First-principles data

[r2SCAN] ScZrC in Imma: bulk modulus = 110 GPa